r2SCAN+rVV10 run on α-cristobalite SiO2(101) surface with 4.9 single silanol groups per nm², band of the symmetric B-O stretch of OH bonded to B (mixed with the Si-O stretch of O bonded to B and Si; motion of the slab's own bonds; one mode per cell) at the reacting site before the step B-O-H* + Hf(NMe2)4 → B-O-Hf(NMe2)3* + HNMe2 (earlier: BCl3 binds at O-H and loses Cl as HCl, then H2O replaces the grafted group's Cl with OH, releasing HCl (twice)), slab model with a cell area of 1.6 nm² (remark: not checked against measurements; less sure, as it couples to atoms that were held) finished: infrared intensity (per cell, field normal to the surface) = 7.6 km/mol
DD-r2SCAN run on monoclinic hafnium oxide (space group P2_1/c), (F_O–Nb_Hf) defect complex, lowest formation energy configuration for each q (remark: the supercell may bias an open shell's anisotropy; not checked against measurements) finished: slope of the formation energy with tensile biaxial strain in the (001) plane (charge +1, Fermi level at the valence band top) = 32 meV/%, slope of the formation energy with tensile strain under uniaxial stress along [100] (charge +1, Fermi level at the valence band top) = 32 meV/%